[r2SCAN] hexagonal Ru (space group P6_3/mmc, hexagonal), decohesion at a (0001) layer of iridium atoms substituting for ruthenium, 3.95 Ir per nm² or 1 per 4 primitive cells of the plane, neutral cell, cut between atomic planes 2.13 Å apart (remark: this method missed its lab check): change in relaxed cleavage energy per iridium atom (energy of segregation from the crystal to the cleaved surface, negative means embrittlement) = -0.20 eV, relative change in relaxed cleavage energy compared with the pristine crystal = -2.2 %